Simulation summary

1. CsTaOBr2Cl2 in C2: r2SCAN mean shortest distance from Br to any other atom 2.562 angstrom
2. monoclinic Sc₃BrCl₂I₆ in Cm: r2SCAN+D3(BJ) mean shortest distance from Br to any other atom 2.419 angstrom, mean shortest distance from Cl to any other atom 2.270 angstrom
3. monoclinic BaAgBr₃ in C2/m: r2SCAN mean shortest distance from Br to any other atom 2.700 angstrom
4. monoclinic K₂IBr₃ in C2/m: PBEsol mean shortest distance from Br to any other atom 2.917 angstrom, mean shortest distance from I to any other atom 2.702 angstrom
5. triclinic H₂InIBr₄ in P1: r2SCAN+D3(BJ) mean shortest distance from Br to any other atom 2.092 angstrom
6. CsBeBr2Cl in Cmc21: r2SCAN mean shortest distance from Br to any other atom 2.157 angstrom